{"formula": "tetragonal ordered Ge0.25Si0.75", "sg": "No. 115", "case": "titanium substituting for silicon, ordered alloy, Wyckoff 2g, site coordination 2 Si + 2 Ge, d_avg = 2.38 Å, optimal growth for incorporation on this site, Δμ(Ti) = -1.66 eV and Δμ(Si) = 0 eV vs. the pure elements", "xc": "r2SCAN with HSE06 band edges", "remark": "not checked against measurements", "formation energy with Fermi level at valence band top (charge +2) [eV]": 3.82, "formation energy with Fermi level at valence band top (charge +1) [eV]": 3.80, "formation energy with Fermi level at valence band top (charge 0) [eV]": 3.44, "formation energy with Fermi level at valence band top (charge -1) [eV]": 4.42, "formation energy with Fermi level in mid gap [eV]": 3.44}
{"formula": "α-Si3N4", "case": "iron at an interstitial site, optimal growth conditions for doping, Fe at 0 eV on a chemical-potential scale where the pure element is 0", "xc": "r2SCAN with HSE06 band edges", "remark": "a lower state may be missing; not checked against measurements", "formation energy with Fermi level at valence band top (charge +2) [eV]": -1.68, "formation energy with Fermi level at valence band top (charge +1) [eV]": 0.12, "formation energy with Fermi level at valence band top (charge 0) [eV]": 4.84, "formation energy with Fermi level at valence band top (charge -1) [eV]": 9.78, "formation energy with Fermi level at valence band top (charge -2) [eV]": 14.46, "formation energy with Fermi level at valence band top (charge -3) [eV]": 19.73}
{"formula": "Zn2SnO4", "sg": "P4122", "case": "Gd on Zn's site, on the 4c site with 4 O neighbours at a mean 1.99 Å, in the growth that favours it most, with chemical potentials relative to the elements of -5.69 eV for Gd and -0.48 eV for Zn", "xc": "r2SCAN with HSE06 band edges + a hydrogenic model with r2SCAN's band mass", "remark": "the guest's 4f shell is frozen; not checked against measurements", "formation energy with Fermi level at valence band top (charge 0) [eV]": 1.58}
{"formula": "monoclinic B4C", "sg": "No. 8", "case": "tantalum at an interstitial site, optimal growth conditions for doping, Ta at -2.03 eV on a chemical-potential scale where the pure element is 0", "xc": "r2SCAN with HSE06 band edges", "remark": "a lower state may be missing; an unsure finite-size correction; not checked against measurements", "formation energy with Fermi level at valence band top (charge +4) [eV]": 5.95, "formation energy with Fermi level at valence band top (charge +3) [eV]": 5.50, "formation energy with Fermi level at valence band top (charge -4) [eV]": 23.12}
{"formula": "2H-MoS2", "sg": "P63/mmc", "case": "K on Mo's site, in the growth that favours it most, with chemical potentials relative to the elements of -2.29 eV for K and -2.79 eV for Mo", "xc": "r2SCAN+rVV10 with HSE06 band edges", "remark": "not converged with the cell's size; a lower state may be missing; not checked against measurements", "formation energy with Fermi level at valence band top (charge -2) [eV]": 7.95, "formation energy with Fermi level in mid gap [eV]": 6.47}
{"formula": "3C-SiC", "sg": "No. 216", "case": "aluminum substituting for carbon, Δμ_i = 0 for all elements, relative to the elemental phases", "xc": "HSE", "remark": "not checked against measurements", "formation energy with Fermi level at valence band top (charge 0) [eV]": 7.69, "formation energy with Fermi level at valence band top (charge -1) [eV]": 9.48}
{"formula": "trigonal YOF", "case": "tungsten substituting for yttrium, at the chemical-potential limit giving the lowest formation energy, Δμ(W) = 0 eV, Δμ(Y) = -4.87 eV (elemental references)", "xc": "r2SCAN with HSE06 band edges", "remark": "not checked against measurements", "formation energy with Fermi level at valence band top (charge +3) [eV]": -7.26, "formation energy with Fermi level at valence band top (charge +2) [eV]": -4.54, "formation energy with Fermi level at valence band top (charge +1) [eV]": -1.17, "formation energy with Fermi level at valence band top (charge 0) [eV]": 4.19, "formation energy with Fermi level at valence band top (charge -1) [eV]": 8.88, "formation energy with Fermi level at valence band top (charge -2) [eV]": 14.24}
{"formula": "MgO (magnesium oxide)", "case": "bismuth substituting for magnesium, at the chemical-potential limit giving the lowest formation energy, Δμ(Bi) = 0 eV, Δμ(Mg) = -3.81 eV (elemental references)", "xc": "r2SCAN with HSE06 band edges", "remark": "not checked against measurements", "formation energy with Fermi level at valence band top (charge +1) [eV]": 0.17, "formation energy with Fermi level at valence band top (charge 0) [eV]": 6.18, "formation energy with Fermi level at valence band top (charge -1) [eV]": 12.52, "formation energy with Fermi level in mid gap [eV]": 3.44}
{"formula": "Si2ON2", "sg": "Cmc21", "case": "As on N's site, in the growth that favours it most, with chemical potentials relative to the elements of -0.09 eV for As and -2.18 eV for N", "xc": "r2SCAN with HSE06 band edges", "remark": "not converged with the cell's size; not checked against measurements", "formation energy with Fermi level at valence band top (charge +1) [eV]": 1.99, "formation energy with Fermi level at valence band top (charge 0) [eV]": 3.01, "formation energy with Fermi level at valence band top (charge -1) [eV]": 9.09, "formation energy with Fermi level at valence band top (charge -2) [eV]": 14.19, "formation energy with Fermi level in mid gap [eV]": 3.01}
{"formula": "greenockite (CdS)", "case": "zinc substituting for cadmium, at the chemical-potential limit giving the lowest formation energy, Δμ(Zn) = -0.38 eV, Δμ(Cd) = 0 eV (elemental references)", "xc": "r2SCAN+rVV10 with HSE06 band edges", "remark": "not checked against measurements", "formation energy with Fermi level at valence band top (charge +2) [eV]": 0.73, "formation energy with Fermi level at valence band top (charge 0) [eV]": 0.11, "formation energy with Fermi level in mid gap [eV]": 0.11}
{"formula": "InP (indium phosphide)", "case": "vanadium substituting for indium, at the chemical-potential limit giving the lowest formation energy, Δμ(V) = -1.57 eV, Δμ(In) = -0.46 eV (elemental references)", "xc": "r2SCAN+rVV10 with HSE06 band edges", "remark": "the defect may not keep this charge in a larger cell; not checked against measurements", "formation energy with Fermi level at valence band top (charge +2) [eV]": 1.52}
{"formula": "Ge", "case": "selenium at a substitutional site, at the chemical-potential limit giving the lowest formation energy, Δμ(Se) = -0.47 eV, Δμ(Ge) = 0 eV (elemental references)", "xc": "r2SCAN with HSE06 band edges", "remark": "an unsure finite-size correction; not checked against measurements", "formation energy with Fermi level at valence band top (charge +2) [eV]": 1.35, "formation energy with Fermi level at valence band top (charge +1) [eV]": 1.53, "formation energy with Fermi level at valence band top (charge 0) [eV]": 2.05, "formation energy with Fermi level in mid gap [eV]": 1.91}
{"formula": "ZnSe (zinc selenide)", "case": "chromium at an interstitial site, optimal growth conditions for doping, Cr at 0 eV on a chemical-potential scale where the pure element is 0", "xc": "r2SCAN with HSE06 band edges", "remark": "a lower state may be missing; not checked against measurements", "formation energy with Fermi level at valence band top (charge +2) [eV]": -0.27, "formation energy with Fermi level at valence band top (charge +1) [eV]": 0.48, "formation energy with Fermi level in mid gap [eV]": 1.69}
{"formula": "α-quartz SiO2", "case": "germanium substituting for silicon, at the chemical-potential limit giving the lowest formation energy, Δμ(Ge) = -3.25 eV, Δμ(Si) = -6.86 eV (elemental references)", "xc": "r2SCAN with HSE06 band edges", "remark": "not checked against measurements", "formation energy with Fermi level at valence band top (charge 0) [eV]": 0.31, "formation energy with Fermi level at valence band top (charge -1) [eV]": 7.25, "formation energy with Fermi level in mid gap [eV]": 0.31}
{"formula": "α-As2Te3", "sg": "C2/m", "case": "C on As's site, on the 4i site with 3 Te neighbours at a mean 2.67 Å, in the growth that favours it most, with chemical potentials relative to the elements of 0 eV for C and -0.02 eV for As", "xc": "r2SCAN+rVV10 with HSE06 band edges", "remark": "a lower state may be missing; not checked against measurements", "formation energy with Fermi level at valence band top (charge +1) [eV]": 3.16, "formation energy with Fermi level at valence band top (charge 0) [eV]": 3.61, "formation energy with Fermi level at valence band top (charge -1) [eV]": 4.33, "formation energy with Fermi level in mid gap [eV]": 3.54}
{"formula": "Si", "case": "selenium at a substitutional site, at the chemical-potential limit giving the lowest formation energy, Δμ(Se) = -0.77 eV, Δμ(Si) = 0 eV (elemental references)", "xc": "r2SCAN with HSE06 band edges", "remark": "not checked against measurements", "formation energy with Fermi level at valence band top (charge +2) [eV]": 0.98, "formation energy with Fermi level at valence band top (charge +1) [eV]": 1.42, "formation energy with Fermi level at valence band top (charge 0) [eV]": 2.27, "formation energy with Fermi level in mid gap [eV]": 1.99}
{"formula": "tetragonal PbTiO3", "case": "chlorine at an interstitial site, with Δμ_Cl = 0 eV relative to the elemental phase", "xc": "r2SCAN with HSE06 band edges", "remark": "a lower state may be missing; the guest may have taken a host atom's site; not checked against measurements", "formation energy with Fermi level at valence band top (charge +1) [eV]": 1.76, "formation energy with Fermi level at valence band top (charge -1) [eV]": 3.82, "formation energy with Fermi level in mid gap [eV]": 2.29}
{"formula": "Y3Al5O12 garnet", "case": "phosphorus substituting for oxygen, at the chemical-potential limit giving the lowest formation energy, Δμ(P) = -0.05 eV, Δμ(O) = -4.25 eV (elemental references)", "xc": "r2SCAN with HSE06 band edges", "remark": "not checked against measurements", "formation energy with Fermi level at valence band top (charge +2) [eV]": -1.27, "formation energy with Fermi level at valence band top (charge +1) [eV]": 1.34, "formation energy with Fermi level at valence band top (charge 0) [eV]": 4.97, "formation energy with Fermi level at valence band top (charge -1) [eV]": 8.86, "formation energy with Fermi level in mid gap [eV]": 4.46}
{"formula": "monoclinic ordered In0.125Al0.875N", "sg": "No. 8", "case": "chromium substituting for indium, ordered alloy, μ(Cr) = -1.55 eV, μ(In) = 0 eV, with μ = 0 for each pure element", "xc": "r2SCAN with HSE06 band edges", "remark": "not checked against measurements", "formation energy with Fermi level at valence band top (charge +2) [eV]": -2.40, "formation energy with Fermi level at valence band top (charge +1) [eV]": -1.81, "formation energy with Fermi level at valence band top (charge 0) [eV]": 1.09, "formation energy with Fermi level at valence band top (charge -1) [eV]": 4.95, "formation energy with Fermi level at valence band top (charge -2) [eV]": 9.88, "formation energy with Fermi level in mid gap [eV]": 0.45}
{"formula": "tungstenite (WS2)", "sg": "No. 194", "case": "barium substituting for tungsten, at the chemical-potential limit giving the lowest formation energy, Δμ(Ba) = -4.69 eV, Δμ(W) = -2.36 eV (elemental references)", "xc": "r2SCAN+rVV10 with HSE06 band edges", "remark": "the defect may not keep this charge in a larger cell; not checked against measurements", "formation energy with Fermi level at valence band top (charge +2) [eV]": 8.55}
{"formula": "orthorhombic HfO2 (hafnium oxide)", "sg": "No. 29", "case": "tungsten substituting for hafnium, Δμ_i = 0 for all elements, relative to the elemental phases", "xc": "HSE", "remark": "a hybrid suits this metal reservoir poorly; not checked against measurements", "formation energy with Fermi level at valence band top (charge -3) [eV]": 21.42, "formation energy with Fermi level at valence band top (charge -4) [eV]": 26.82}
{"formula": "α-GeTe", "sg": "R3m", "case": "Er on Ge's site, with chemical potentials relative to the elements of 0 eV for Er and 0 eV for Ge", "xc": "r2SCAN+rVV10 with HSE06 band edges", "remark": "the guest's 4f shell is frozen; not checked against measurements", "formation energy with Fermi level at valence band top (charge +1) [eV]": -3.26, "formation energy with Fermi level in mid gap [eV]": -2.90}
{"formula": "cubic Y2O3", "sg": "No. 206", "case": "aluminum substituting for yttrium, site 8a, first shell 6 × O at 2.28 Å on average, in the dopant's best-case growth limit, with Al at -6.86 eV and Y at -8.04 eV versus their elemental reference phases", "xc": "r2SCAN with HSE06 band edges", "remark": "not checked against measurements", "formation energy with Fermi level at valence band top (charge +3) [eV]": 0.18, "formation energy with Fermi level at valence band top (charge +2) [eV]": 0.65, "formation energy with Fermi level at valence band top (charge 0) [eV]": 1.99, "formation energy with Fermi level in mid gap [eV]": 1.99}
{"formula": "AlN (aluminum nitride)", "case": "palladium at an interstitial site, Δμ_i = 0 for all elements, relative to the elemental phases", "xc": "HSE", "remark": "a lower state may be missing; a hybrid suits this metal reservoir poorly; not checked against measurements", "formation energy with Fermi level at valence band top (charge -2) [eV]": 17.41}